Computed values

formula & space group & functional & bulk modulus [GPa] \\
\hline
Cd$_{2}$Hg$_{2}$ZnSe$_{5}$ & I-4m2, tetragonal & Stillinger-Weber (force field) & 55 \\